[r²SCAN+rVV10] F6HfHg3O2 in R-3m: band gap pressure coefficient = 21.8 meV/GPa, computed bandgap volume deformation potential αV = -1.42 eV, computed volume deformation potential of the minimum direct band gap = -1.52 eV, hydrostatic bulk modulus = 65.2 GPa